First-principles data

With PET-MAD-S 1.6 (machine-learned potential), we obtain for Bi₂STe₂ (R3m, #160) (remark: doubtful: it includes the strain energy of another functional's geometry) a formation enthalpy of -0.29 eV atom⁻¹.
Calculations on MgCdSn₂O₄ (magnesium cadmium tin oxide) (Pm, #6) with MACE-MPA-0+D3(BJ) (machine-learned potential) yield a formation enthalpy of -1.63 eV atom⁻¹.
Calculations on zinc blende CdTe (F4̄3m, #216) with r2SCAN+D4 (remark: doubtful: it includes the strain energy of another functional's geometry) yield a formation enthalpy of -0.53 eV atom⁻¹. As measured, CdTe (F-43m) has a formation enthalpy of -102.6 kJ/mol (298 K).
Calculations on CuZnO2 (R-3m) with SevenNet-l3i5 (machine-learned potential) yield a formation enthalpy of -0.79 eV atom⁻¹.
Calculations on Mg₃Ag₂Te₄ (magnesium silver telluride) (P4̄3m, #215) with PBE+D3(BJ) yield a formation enthalpy of -0.46 eV atom⁻¹.
With PBE+D3(BJ), we obtain for InSbS3 (C2/m) a formation enthalpy of -0.48 eV atom⁻¹.
Calculations on Mg₂CdZn₅O₈ (magnesium cadmium zinc oxide) (Cm, #8) with LDA (remark: doubtful: it includes the strain energy of another functional's geometry) yield a formation enthalpy of -1.92 eV atom⁻¹.
Calculations on TaW2Nb2 (I4/mmm) with GGA-PBE yield a formation enthalpy of -0.06 eV atom⁻¹.
With MACE-MPA-0 (machine-learned potential), we obtain for Ga₈P₇As (R3, #146) a formation enthalpy of -0.26 eV atom⁻¹.
With SevenNet-0 (machine-learned potential), we obtain for CaGeCO (R3m, #160) (remark: doubtful: it relaxed to a cell whose proportions differ from the given one's by over 8%) a formation enthalpy of -0.14 eV atom⁻¹.
Calculations on AuAlAsI (R3m, #160) with SevenNet-0 (machine-learned potential) yield a formation enthalpy of -0.28 eV atom⁻¹.
With RPBE, we obtain for intermetallic AgNiCu₂ (P4mm, #99) (remark: doubtful: it includes the strain energy of another functional's geometry) a formation enthalpy of 0.16 eV atom⁻¹.
Calculations on TaMo3S8 (Imm2) with vdW-DF-C09 (remark: doubtful: it includes the strain energy of another functional's geometry) yield a formation enthalpy of -1.22 eV atom⁻¹.
Calculations on Mg₂ZrSnO₆ (magnesium zirconium tin oxide) (P4/mmm, #123) with LDA yield a formation enthalpy of -2.36 eV atom⁻¹.
With LDA, we obtain for InGa2PAs2 (I-4m2) a formation enthalpy of -0.29 eV atom⁻¹.
With rev-vdW-DF2, we obtain for V₂Mo₂SSe₇ (P3m1, #156) a formation enthalpy of -0.74 eV atom⁻¹.